Calculated properties

Within r2SCAN, SnP3 (R-3m) is found to have a resistivity–mean free path product along the worst axis of 34.0 ×10⁻¹⁶ Ω m².

Within r2SCAN, HfPd9In2 (P4/mmm) is found to have a resistivity–mean free path product along the worst axis of 28.3 ×10⁻¹⁶ Ω m².

Within r2SCAN, ScPtGaSi (Cmc2_1) is found to have a resistivity–mean free path product along the worst axis of 24.3 ×10⁻¹⁶ Ω m².

TaCo2B2 (P2_1/m) was studied in r2SCAN, where its resistivity–mean free path product along the worst axis equals 17.7 ×10⁻¹⁶ Ω m².

YCuGa2 (Cmcm) was studied in r2SCAN, where its resistivity–mean free path product along the worst axis equals 15.8 ×10⁻¹⁶ Ω m².

Nb2MoCr (P4/mmm) was studied in r2SCAN, where its resistivity–mean free path product along the worst axis equals 14.6 ×10⁻¹⁶ Ω m².

CaYPd4Sn2 (P-6m2) was studied in r2SCAN, where its resistivity–mean free path product along the worst axis equals 18.4 ×10⁻¹⁶ Ω m².

Sr2LaNi9 (R-3m) was studied in r2SCAN, where its resistivity–mean free path product along the worst axis equals 24.0 ×10⁻¹⁶ Ω m² and its transport spin polarization P_t equals -3 %.

Sc5PS5 (C2/m) was studied in r2SCAN, where its resistivity–mean free path product along the worst axis equals 28.1 ×10⁻¹⁶ Ω m².

Within r2SCAN, SrNi3Si2 (P6_3/mmc) is found to have a resistivity–mean free path product along the worst axis of 315 ×10⁻¹⁶ Ω m².

Within r2SCAN, Ba6RhAu2S (R3) is found to have a resistivity–mean free path product along the worst axis of 50.4 ×10⁻¹⁶ Ω m².

LaCo2Sb2 (P4/nmm) was studied in r2SCAN, where its resistivity–mean free path product along the worst axis equals 28.4 ×10⁻¹⁶ Ω m² and its transport spin polarization P_t equals 32 %.